Calculated properties

Ba2MnVO6 [Pmm2]
functional: PBE
remark: doubtful: it includes the strain energy of another functional's geometry
E$_{form}$: -2.6 eV/atom

Ga$_2$PN [#46], Ima2 configuration
functional: MACE-MPA-0 (machine-learned potential)
E$_{form}$: -0.2 eV/atom

MgTaReZn [F-43m]
functional: MACE-MPA-0 (machine-learned potential)
E$_{form}$: 0.1 eV/atom

CaMg$_{14}$Nb [#187]
functional: PBEsol
E$_{form}$: 0.1 eV/atom

ordered Al$_{0.5}$Ga$_{0.5}$P$_{0.5}$As$_{0.5}$ [#6]
functional: PBEsol
E$_{form}$: -0.4 eV/atom

Zn4ZrP2As2 [P4/mmm]
functional: LDA
E$_{form}$: -0.3 eV/atom

CuSbTe$_2$ [#160]
functional: AM05
remark: doubtful: it includes the strain energy of another functional's geometry
E$_{form}$: 0.1 eV/atom

Sc$_2$Fe$_3$Ga [#194]
functional: PET-OMat-S (machine-learned potential)
E$_{form}$: -0.4 eV/atom

MnFeCo2Ni4 [Pmm2]
functional: PBEsol
E$_{form}$: 0.0 eV/atom

ordered Si$_{0.5}$Ge$_{0.5}$ [#194]
functional: r2SCAN+rVV10
E$_{form}$: 0.4 eV/atom

Hg$_2$Mg$_4$Se$_3$Te$_3$ [#156]
functional: PBEsol
E$_{form}$: -0.7 eV/atom

PbMgSSe [#25]
functional: PET-MAD-S 1.6 (machine-learned potential)
E$_{form}$: -1.0 eV/atom

PbZn5S6 [P3m1]
functional: MS2
remark: doubtful: it includes the strain energy of another functional's geometry
E$_{form}$: -0.7 eV/atom

Cs2PbCuBr6 [Fm-3m]
functional: PET-OMat-S (machine-learned potential)
E$_{form}$: -1.2 eV/atom

Na$_6$CO [#187]
functional: PBE
E$_{form}$: 0.2 eV/atom

ordered Sn$_{0.5}$Si$_{0.5}$CO$_4$ [#71]
functional: PBE
remark: doubtful: it includes the strain energy of another functional's geometry
E$_{form}$: -0.8 eV/atom

Sr$_2$CaPb$_3$O$_9$ [#65]
functional: SevenNet-0 (machine-learned potential)
E$_{form}$: -1.6 eV/atom

Al$_5$InN$_6$ [#123]
functional: BLYP
remark: doubtful: it includes the strain energy of another functional's geometry
E$_{form}$: -1.0 eV/atom

AuYS$_2$ [#156]
functional: PBEsol
E$_{form}$: -1.1 eV/atom

Nb$_4$P$_2$O [#187]
functional: PBE
remark: doubtful: it includes the strain energy of another functional's geometry
E$_{form}$: -0.9 eV/atom

ZnSiAs$_2$ [#160]
functional: PBEsol
E$_{form}$: -0.1 eV/atom
expt.: ZnSiAs2 (I-42d): formation enthalpy = -92.9 kJ/mol

ordered VMoGe$_{1.5}$Si$_{2.5}$ [#38]
functional: optB88-vdW
E$_{form}$: -0.1 eV/atom

MoHfS$_4$ [#187]
functional: optB88-vdW
remark: doubtful: it includes the strain energy of another functional's geometry
E$_{form}$: -1.3 eV/atom

CsK$_2$ [#194]
functional: PW91
E$_{form}$: 0.0 eV/atom

InBN$_2$ [#187]
functional: rev-vdW-DF2
E$_{form}$: 1.1 eV/atom

NiCo$_2$S$_4$ [#12]
functional: PET-OMat-S (machine-learned potential)
E$_{form}$: -0.4 eV/atom

ordered ZnSe$_{0.2}$Te$_{0.8}$ [#12]
functional: revPBE
E$_{form}$: -0.2 eV/atom

ordered Ta$_{1.5}$Nb$_{0.5}$C [#10]
functional: PBEsol
E$_{form}$: -0.6 eV/atom

TaSiAs [#129]
functional: PBEsol
E$_{form}$: -0.6 eV/atom

CaSc2ZrO6 [R32]
functional: PBEsol
E$_{form}$: -3.4 eV/atom

HfTaSi3Ge [Cm]
functional: PET-OMat-S (machine-learned potential)
E$_{form}$: -0.4 eV/atom

LuVN2F2 [P-4m2]
functional: PET-MAD-S 1.6 (machine-learned potential)
E$_{form}$: -2.1 eV/atom